First-principles data

[r2SCAN+U] AgCuRuO4 in Imma: average volume per atom = 12.2 A^3/atom
[DFT-r2SCAN] BaAg2ZnF8 in P-1: Néel transition temperature = 13 K, molecular-field ordering temperature = 42 K, Weiss temperature = -44 K
[r2SCAN+rVV10] TiNiBi in Pmma: free-carrier plasma frequency = 4.35 eV, r.m.s. Fermi speed = 5.13 ×10⁵ m/s, interconnect figure of merit ρλ = 14.7 ×10⁻¹⁶ Ω m², minimum plasma frequency = 1.44 eV, maximum plasma frequency = 6.36 eV, ρλ product along the best axis = 7.74 ×10⁻¹⁶ Ω m²
[r2SCAN+U] La2NpO6 in C2/m: nearest-neighbour bond length d(Np–O) = 1.93 Å, nearest-neighbour bond length d(La–O) = 2.36 Å
[DFT-r2SCAN] Hf2ZrNi4Bi4 in I-42m: linear pressure coefficient of Eg = 11.4 meV/GPa, calculated band gap volume deformation potential = -1.21 eV, calculated V(∂Eg^dir/∂V) = -1.42 eV, bulk modulus (K) = 106 GPa
[DFT-r2SCAN] Mg2Au2Sb in P4/mbm: modulus of elasticity in shear = 21.9 GPa, elastic modulus = 60.1 GPa, lateral contraction ratio ν = 0.37, D_calc = 9.49 g/cm³, bulk modulus (K) = 77.7 GPa, universal elastic anisotropy index = 0.85
[DFT-r2SCAN] Cs2ThPu3O12 in C2/m: calculated minimum direct energy gap = 0.68 eV, bandgap calculated with spin–orbit coupling (SOC) = 0.52 eV
[r2SCAN+U+rVV10] CrOBr in Pmmn: ratio of bulk modulus to shear modulus = 1.47, compressional wave velocity = 4.47 km/s, vt = 2.67 km/s, mean acoustic wave velocity = 2.95 km/s, characteristic Debye temperature Θ = 339 K, minimal lattice thermal conductivity (k_min) = 0.81 W/(m·K)